| formula | space group | case | method | E_surf [J m⁻²] |
|---|---|---|---|---|
| tetragonal EuC₂ (europium dicarbide) | I4/mmm | (100) slab, d_slab = 3.8 Å | MACE-MPA-0 (machine-learned potential) | 1.25 |